Computed values

Q: What does optB88-vdW give for PdTl2Cl6 (palladium thallium chloride) [Fm-3m] (remark: without LO-TO splitting)?
A: The ω_max(Γ) is 329 cm⁻¹.

Q: What does MACE-MPA-0 (machine-learned potential) give for intermetallic Rh3Ni2CuAl6 [C2/m] (remark: without LO-TO splitting)?
A: The ω_max(Γ) is 338 cm⁻¹.

Task: estimate the PET-OMat-S (machine-learned potential) result for TiAu3Zn2 [P4/mmm] (remark: without LO-TO splitting).
Answer: ω_max(Γ) 203 cm⁻¹

Task: estimate the SevenNet-0 (machine-learned potential) result for YNi4ZnSn2 [R-3m] (remark: without LO-TO splitting).
Answer: ω_max(Γ) 220 cm⁻¹

Task: estimate the rVV10 result for RhMn3Te8 (rhodium manganese telluride) [R-3m] (remark: without LO-TO splitting).
Answer: ω_max(Γ) 223 cm⁻¹

Q: What does PBEsol give for SrAg2Te2 [P-3m1] (remark: without LO-TO splitting)?
A: The ω_max(Γ) is 131 cm⁻¹.

Q: What does PBEsol give for intermetallic Ta2Ru3Al [P4/mmm] (remark: without LO-TO splitting)?
A: The ω_max(Γ) is 348 cm⁻¹.

Q: What does EAM (force field) give for intermetallic TaW6 [I4/mmm] (remark: without LO-TO splitting)?
A: The ω_max(Γ) is 194 cm⁻¹.

Q: What does MACE-MPA-0 (machine-learned potential) give for Hf2AsP [R-3m] (remark: without LO-TO splitting)?
A: The ω_max(Γ) is 329 cm⁻¹.

Task: estimate the PBEsol result for intermetallic Ti2Ta [P6/mmm] (remark: without LO-TO splitting).
Answer: ω_max(Γ) 225 cm⁻¹

Q: What does PBEsol give for TaMnRuGa [F-43m] (remark: without LO-TO splitting)?
A: The ω_max(Γ) is 243 cm⁻¹.

Task: estimate the PET-OMat-S (machine-learned potential) result for intermetallic Sc4TiIn5 [P4/mmm] (remark: without LO-TO splitting).
Answer: ω_max(Γ) 207 cm⁻¹

Task: estimate the PET-OMAD-S (machine-learned potential) result for Al5AsP2Sb2 [Imm2] (remark: without LO-TO splitting).
Answer: ω_max(Γ) 417 cm⁻¹

Q: What does r2SCAN give for intermetallic HfCoNiIn [F-43m] (remark: doubtful; without LO-TO splitting)?
A: The ω_max(Γ) is 205 cm⁻¹.

Q: What does PBEsol give for Ti4NbN4 [I4/m] (remark: without LO-TO splitting)?
A: The ω_max(Γ) is 616 cm⁻¹.

Task: estimate the PBEsol result for Cd2GeSe4 [I-42m] (remark: without LO-TO splitting).
Answer: ω_max(Γ) 277 cm⁻¹

Q: What does PET-OMat-S (machine-learned potential) give for intermetallic MoFeRhNi [I-4m2] (remark: without LO-TO splitting)?
A: The ω_max(Γ) is 246 cm⁻¹.

Task: estimate the SevenNet-l3i5 (machine-learned potential) result for intermetallic LaSc2Ni [P4/mmm] (remark: without LO-TO splitting).
Answer: ω_max(Γ) 194 cm⁻¹

Q: What does PET-MAD-S 1.6 (machine-learned potential) give for In2Ga2BAs5 [R3m] (remark: without LO-TO splitting)?
A: The ω_max(Γ) is 623 cm⁻¹.

Task: estimate the PET-MAD-S 1.6 (machine-learned potential) result for intermetallic Sr2MgSn [Fm-3m] (remark: without LO-TO splitting).
Answer: ω_max(Γ) 160 cm⁻¹

Q: What does PET-MAD-S 1.6 (machine-learned potential) give for PbNbF6 (lead niobium fluoride) [Fm-3m] (remark: without LO-TO splitting)?
A: The ω_max(Γ) is 606 cm⁻¹.

Task: estimate the PBEsol result for intermetallic Y2CuGa [P4/mmm] (remark: without LO-TO splitting).
Answer: ω_max(Γ) 160 cm⁻¹

Q: What does PET-MAD-S 1.6 (machine-learned potential) give for intermetallic SrMg2Pt [Cmcm] (remark: without LO-TO splitting)?
A: The ω_max(Γ) is 268 cm⁻¹.

Q: What does PBEsol give for intermetallic IrCo2Al [P4/mmm] (remark: without LO-TO splitting)?
A: The ω_max(Γ) is 315 cm⁻¹.

Q: What does PBEsol give for intermetallic Au4Cu4In [I4/m] (remark: without LO-TO splitting)?
A: The ω_max(Γ) is 228 cm⁻¹.

Task: estimate the PBEsol result for CdSn4Te5 (cadmium tin telluride) [I4/mmm] (remark: without LO-TO splitting).
Answer: ω_max(Γ) 122 cm⁻¹

Task: estimate the MACE-MPA-0 (machine-learned potential) result for Pd13Si2 [P-1] (remark: without LO-TO splitting).
Answer: ω_max(Γ) 332 cm⁻¹

Q: What does MACE-MPA-0 (machine-learned potential) give for Bi2SiTi4 [I4/mcm] (remark: without LO-TO splitting)?
A: The ω_max(Γ) is 438 cm⁻¹.

Task: estimate the MACE-MPA-0 (machine-learned potential) result for intermetallic ZrInSn [Cmcm] (remark: without LO-TO splitting).
Answer: ω_max(Γ) 199 cm⁻¹

Q: What does PBEsol give for intermetallic RhAuGa3 [C2/m] (remark: without LO-TO splitting)?
A: The ω_max(Γ) is 308 cm⁻¹.

Task: estimate the PBEsol result for FrLiMgTe2 [I-4m2] (remark: without LO-TO splitting).
Answer: ω_max(Γ) 306 cm⁻¹

Q: What does PET-OMat-S (machine-learned potential) give for C4Hf5N [Immm] (remark: without LO-TO splitting)?
A: The ω_max(Γ) is 632 cm⁻¹.